{"formula": "monoclinic Ga2O3", "case": "Co on the Ga site (CoGa), global-minimum configuration found for each charge state", "xc": "HSE06", "remark": "the supercell may bias an open shell's anisotropy; not checked against measurements", "lowest principal value of the elastic dipole tensor for q = +1, EF = E_VBM (positive = expansive) [eV]": -6.4, "intermediate principal value of the elastic dipole tensor (positive = expansive) for charge state +1, Fermi level at the VBM [eV]": -5.3, "P1 in the +1 charge state for EF = Ev (elastic dipole principal values ordered P1 ≥ P2 ≥ P3, positive for dilatation of the crystal) [eV]": -5.1}
{"formula": "InGaZnO4", "sg": "P2/m", "case": "vacancy of In, with its cations ordered, in its lowest form at each charge", "xc": "DD-r2SCAN", "remark": "a doubtful state; the supercell may bias an open shell's anisotropy; not checked against measurements", "lowest principal value of the force dipole tensor at defect charge q = 0 (positive when it dilates the crystal) [eV]": 0.5, "intermediate eigenvalue of the elastic dipole tensor in charge state 0 (positive for lattice expansion) [eV]": 3.8, "largest principal value of the elastic dipole tensor in charge state 0 (positive for lattice expansion) [eV]": 13.9}
{"formula": "Hf1 O4 Zr1", "sg": "Pc, no. 7", "case": "F on the O site (FO), ordered alloy, ground-state structure in each charge state", "xc": "DD-r2SCAN", "remark": "not checked against measurements", "lowest principal value of the elastic dipole tensor for q = -1, EF = E_VBM (positive = expansive) [eV]": -0.1, "intermediate principal value of the elastic dipole tensor (positive = expansive) for charge state -1, Fermi level at the VBM [eV]": 5.4, "P1 in the -1 charge state for EF = Ev (elastic dipole principal values ordered P1 ≥ P2 ≥ P3, positive for dilatation of the crystal) [eV]": 13.5}
{"formula": "4H-SiC", "sg": "P63mc", "case": "interstitial Mo, in its lowest form at each charge", "xc": "HSE06", "remark": "not checked against measurements", "lowest principal value of the elastic dipole tensor for q = +1, EF = E_VBM (positive = expansive) [eV]": 10.7, "intermediate principal value of the elastic dipole tensor (positive = expansive) for charge state +1, Fermi level at the VBM [eV]": 25.9, "P1 in the +1 charge state for EF = Ev (elastic dipole principal values ordered P1 ≥ P2 ≥ P3, positive for dilatation of the crystal) [eV]": 25.9}
{"formula": "Ga1 P1", "case": "Ge on the Ga site complexed with the Ga vacancy (GeGa–VGa), most stable configuration on the diffusion path", "xc": "HSE06", "remark": "not checked against measurements", "lowest principal value of the elastic dipole tensor for q = -2, EF = E_VBM (positive = expansive) [eV]": -7.8, "intermediate principal value of the elastic dipole tensor (positive = expansive) for charge state -2, Fermi level at the VBM [eV]": -7.5, "P1 in the -2 charge state for EF = Ev (elastic dipole principal values ordered P1 ≥ P2 ≥ P3, positive for dilatation of the crystal) [eV]": -6.9}
{"formula": "β-Si3N4", "sg": "P63/m, no. 176", "case": "Ir at an interstitial site (Ir_i), global-minimum configuration found for each charge state", "xc": "HSE06", "remark": "the supercell may bias an open shell's anisotropy; not checked against measurements", "lowest principal value of the force dipole tensor at defect charge q = 0 (positive when it dilates the crystal) [eV]": 4.3, "intermediate eigenvalue of the elastic dipole tensor in charge state 0 (positive for lattice expansion) [eV]": 6.5, "largest principal value of the elastic dipole tensor in charge state 0 (positive for lattice expansion) [eV]": 10.6}
{"formula": "alpha-Al2O3", "sg": "R-3c, no. 167", "case": "Ag on the Al site (AgAl), global-minimum configuration found for each charge state", "xc": "r2SCAN", "remark": "the supercell may bias an open shell's anisotropy; not checked against measurements", "lowest principal value of the elastic dipole tensor for q = -1, EF = E_VBM (positive = expansive) [eV]": 10.7, "intermediate principal value of the elastic dipole tensor (positive = expansive) for charge state -1, Fermi level at the VBM [eV]": 21.3, "P1 in the -1 charge state for EF = Ev (elastic dipole principal values ordered P1 ≥ P2 ≥ P3, positive for dilatation of the crystal) [eV]": 25.5}
{"formula": "hexagonal La2O3", "case": "Cr on the La site (CrLa), global-minimum configuration found for each charge state", "xc": "HSE06", "remark": "the supercell may bias an open shell's anisotropy; not checked against measurements", "lowest principal value of the force dipole tensor at defect charge q = 0 (positive when it dilates the crystal) [eV]": -8.8, "intermediate eigenvalue of the elastic dipole tensor in charge state 0 (positive for lattice expansion) [eV]": -5.8, "largest principal value of the elastic dipole tensor in charge state 0 (positive for lattice expansion) [eV]": 0.9}